{"formula": "AgPd8Zn2", "sg": "C2/m", "case": "Ag_Pd (q = 0) (site 1 of 4), 33-atom supercell, referenced to the pure elements", "xc": "SOGGA", "remark": "doubtful: it includes the strain energy of another functional's geometry", "formation energy E_f [eV]": 0.04}
{"formula": "Al3Zn3Zr2", "sg": "Pmmm", "case": "Zn_Zr (q = 0), 32-atom supercell, referenced to the pure elements", "xc": "PBEsol", "formation energy E_f [eV]": 3.07}
{"formula": "CsNaSe", "sg": "P4/nmm", "case": "Se_i (q = 0), 24-atom supercell, referenced to the pure elements", "xc": "PBEsol", "formation energy E_f [eV]": 0.66}
{"formula": "CrPd12Sn3", "sg": "P4/mmm", "case": "neutral Sn vacancy (site 2 of 2), 32-atom cell, from the pure elements", "xc": "SevenNet-l3i5 (machine-learned potential)", "formation energy E_f [eV]": 2.79}